First-principles data

Q: What does PET-OMAD-S (machine-learned potential) give for TaMo [P4/nmm]?
A: The atomic volume is 16.4 Å3/atom.